orthorhombic ThSb2O7 [Imma], wavelength: 248, thickness: 2000, diameter: 80, bias: 5, gap: HSE06, bands: semilocal | a photodiode's simulation (drift-diffusion, with HSE06's gap and AMSET on r2SCAN's bands) | bandwidth (BW) as a photodiode 3.09 GHz | QE (λ = 248 nm) 100 % | bandwidth × quantum efficiency 3.09 GHz | photodiode saturation current density 357.3 A/cm²
SrGa2P2 [R-3m] | HSE06 | computed direct gap Eg^dir 0.96 eV